Calculated properties

1. Li4In11Sb (lithium indium antimonide) [I4/mmm]: r²SCAN+rVV10 crystal density 6.40 g cm⁻³, decomposition energy (negative if stable) 49 meV atom⁻¹, atomisation energy per atom 2.59 eV per atom, DOS(EF) 0.35 per eV per atom
2. TiMoC2 (titanium molybdenum carbide) [P2_1/c]: r2SCAN crystal density 6.86 g cm⁻³, decomposition energy (negative if stable) 125 meV atom⁻¹, atomisation energy per atom 6.89 eV per atom, DOS(EF) 0.42 per eV per atom
3. Pt4TeSe3 [P3m1]: vdW-DF3-opt2 crystal density 11.17 g cm⁻³, decomposition energy (negative if stable) 75 meV atom⁻¹, DOS(EF) 0.54 per eV per atom
4. ScMgRuAu intermetallic [F-43m]: PBEsol crystal density 9.32 g cm⁻³, decomposition energy (negative if stable) 117 meV atom⁻¹, DOS(EF) 0.26 per eV per atom
5. CuNb3O8 [Ibam]: r2SCAN crystal density 5.77 g cm⁻³, decomposition energy (negative if stable) 34 meV atom⁻¹, atomisation energy per atom 6.38 eV per atom
6. LaAg8Al4 intermetallic [I4/mcm]: PBEsol crystal density 7.69 g cm⁻³, decomposition energy (negative if stable) 38 meV atom⁻¹, DOS(EF) 0.45 per eV per atom
7. HfF4 (hafnium fluoride) [I4/mmm]: optB86b-vdW crystal density 6.33 g cm⁻³, decomposition energy (negative if stable) 120 meV atom⁻¹; vs measured: HfF4 (monoclinic, C2/c): density = 7.13 g/cm³
8. La9Sc7O24 (lanthanum scandium oxide) [P-1]: r2SCAN crystal density 5.85 g cm⁻³, decomposition energy (negative if stable) 42 meV atom⁻¹, atomisation energy per atom 7.07 eV per atom
9. Ca5Sm2Rh intermetallic [C2/m]: PBEsol crystal density 3.51 g cm⁻³, DOS(EF) 1.19 per eV per atom
10. Cd2InSbTe2 [Pmn2_1]: r²SCAN+rVV10 crystal density 5.73 g cm⁻³, decomposition energy (negative if stable) 10 meV atom⁻¹, atomisation energy per atom 2.59 eV per atom
11. ScCo2In intermetallic [Pmma]: r2SCAN crystal density 6.96 g cm⁻³, decomposition energy (negative if stable) 4 meV atom⁻¹, atomisation energy per atom 4.25 eV per atom, DOS(EF) 0.54 per eV per atom
12. Tl4CaO3 (thallium calcium oxide) [C2/m]: r2SCAN crystal density 8.70 g cm⁻³, atomisation energy per atom 3.61 eV per atom
13. Hf2O [P-31m]: r2SCAN crystal density 13.53 g cm⁻³, atomisation energy per atom 7.09 eV per atom, DOS(EF) 0.23 per eV per atom
14. TlSb3S5 [P2_1/c]: r²SCAN+rVV10 crystal density 5.22 g cm⁻³, decomposition energy (negative if stable) -2 meV atom⁻¹, atomisation energy per atom 3.27 eV per atom
15. MnCd2In4Pb2 intermetallic [Cmmm]: r2SCAN crystal density 8.31 g cm⁻³, decomposition energy (negative if stable) 80 meV atom⁻¹, atomisation energy per atom 2.23 eV per atom, DOS(EF) 0.46 per eV per atom
16. Ga2Sn2Ge [I-4]: r²SCAN+rVV10 crystal density 5.46 g cm⁻³, decomposition energy (negative if stable) 142 meV atom⁻¹, atomisation energy per atom 3.27 eV per atom, DOS(EF) 0.46 per eV per atom